Computed values

SnHfSiO6 (P2), -1.5% uniaxial strain along [010]
functional: PBEsol
remark: doubtful
hole mass (harmonic mean over directions): 4.445 m_e

ordered EuS0.5Te0.5 (P4/mmm), +1% uniaxial strain along [001]
functional: PBEsol
net magnetic moment: 3.50 μB/atom

TiGePTe2, two-dimensional structure
functional: PBEsol
lowest optical phonon at the zone centre (negative if imaginary): 51.01 cm⁻¹

Zn3CrAlO6 (R3m)
functional: PBE+U
largest spin moment on one atom: 3.020 μB